compound; space group; system; functional; remark; result
orthorhombic V6Mo3Mn2Cr; Cmmm; -; AM05; doubtful: it includes the strain energy of another functional's geometry; heat of formation -0.1 eV per atom
trigonal CdZn3S3Te; P3m1; -; PET-MAD-S 1.6 (machine-learned potential); without LO-TO splitting; top zone-centre optical mode 332 cm^-1
orthorhombic calcium dioxide; Pna2_1; under biaxial strain of -3% in the (001) plane, other dimensions fixed; r2SCAN+D3(BJ)-ATM; -; static relative permittivity 8
orthorhombic Fe2SnPb; Imm2; -; AM05; -; "density of states within about 0.4 eV of the Fermi energy 0.844 states/eV per atom; spin polarization near EF -30.76 %; maximum local spin moment 2.285 μ_B"
Zr2Pt3Al; R-3m; -; rMS-RPBEl; -; heat of formation -1.1 eV per atom
orthorhombic K2ZnTe2; Ibam; -; PET-OMAD-S (machine-learned potential); without LO-TO splitting; top zone-centre optical mode 190 cm^-1
tetragonal ZrNiCuSi2; I-4m2; uniaxial [100] strain of +1.2%; HSE06; -; volume 14 Å3/atom
orthorhombic Ba4Pt2ZnCuSb4; Imm2; uniaxial [001] strain of -3%; PET-OMat-S (machine-learned potential); -; volume 30 Å3/atom
monoclinic Sc6InBi2S3; C2/m; -; PBEsol; -; heat of formation -1.3 eV per atom
tetragonal BeHgPb2As4; I-42m; -; PET-MAD-S 1.6 (machine-learned potential); -; volume 27 Å3/atom
Au3Cu; Pm-3m; +2% biaxial strain in the (110) plane; EAM (force field); -; "ΔE vs. the undeformed cell 7.155 meV/atom; average in-plane normal stress (+ tensile, − compressive) 3.596 GPa"
monoclinic Li2CrOF5; Cm; -; PBEsol+U; -; magnetic moment 0.1 Bohr magnetons per atom